DFT results

r2SCAN run on CaFe2OS2 [Pmmn, #59] finished: atomic volume = 17.5 A^3/atom
r²SCAN+U run on BaLaNiRuO6 [Cm, #8] finished: atomic volume = 12.6 A^3/atom